Calculations on an O atom (bonded to 3 Ga at 1.88 to 1.91 Å) in amorphous indium gallium oxide with an atomic In:Ga ratio of 1:5 (defect-free, quenched sample 3) with LAK on r2SCAN geometries (remark: such values missed their lab check; a learned potential made the glass) yield a quadrupole coupling C_Q of ¹⁷O of 7.16 MHz.

Calculations on an O atom (bonded to 3 Ga at 1.79 to 1.95 Å) in amorphous In-Ga-Zn oxide (In:Ga:Zn = 1:4:1) (defect-free, quenched sample 4) with LAK on r2SCAN geometries (remark: such values missed their lab check; a learned potential made the glass) yield a quadrupole coupling C_Q of ¹⁷O of 4.83 MHz.